Calculated properties

DFT (r2SCAN) run on intermetallic ScZr2Zn5 (I4/mmm), (1 0 0) surface, slab thickness = 4.4 Å finished: surface energy γ = 1.54 J m-2
DFT (PBEsol) run on VRu4Ge3 (vanadium ruthenium germanide) (I4/mmm) finished: formation energy from the elements = -0.31 eV/atom
hybrid DFT (HSE06) run on Ga3PAsSb (P3m1), Se substituting for P (site 1 of 2), 1 in 8 (remark: doubtful) finished: substitution energy = 0.45 eV
DFT (r2SCAN) run on intermetallic HfNi3Zn2 (P-3m1), Cd(Zn) defect (next to 3 Hf, 8 Ni and 3 Zn), 1-in-12 replacement finished: a-axis length = 4.188 Å, cell parameter along the c axis = 10.36 Å, mean dopant-site bond length (CN = 14) = 2.772 Å, volumetric strain based on volume per atom = 1.278 %
hybrid DFT (HSE06) run on LiLaAg2P2, (10-10) film, about 15 Å thick (on the ordered crystal's own axes) finished: E_vac − E_CBM = 4.26 eV
hybrid DFT (HSE06) run on SnGe2SiSe8 (P2), Al(Ge) defect (site 2 of 2), 1-in-8 replacement finished: M_tot per cell = 1 μB, maximum local spin moment = 0.056 μB
AM05 run on L12 FePd3, (3 1 1) surface, slab thickness = 4.6 Å (remark: doubtful) finished: spin polarization around the Fermi energy = -44.64 %
SCAN run on ordered MoS0.5Se1.5 (P3m1), As(Se) defect (site 2 of 3), 8.33% As-doped finished: calculated widest DOS gap near the Fermi level EF = 0.268 eV, calculated E_LUMO − E_HOMO = 0.000 eV
DFT (r2SCAN) run on rocksalt indium monoarsenide, neutral Ag(i) defect, in the indium-rich limit, using a cell of 32 atoms finished: E_f = 0.52 eV
DFT-LDA run on AgCu5Sn2 (Pmm2) finished: density of electronic states g(E) within roughly 0.4 eV on either side of the Fermi level = 0.255 states/eV per atom
hybrid DFT (HSE06) run on Nb4B2SnGe (P-6m2), (11-20) surface, slab thickness = 8.2 Å (remark: doubtful: it includes the strain energy of another functional's geometry) finished: surface energy γ = 2.58 J m-2
DFT-LDA run on TiMoN (titanium molybdenum nitride) (P4/nmm) finished: density of electronic states g(E) within roughly 0.4 eV on either side of the Fermi level = 0.580 states/eV per atom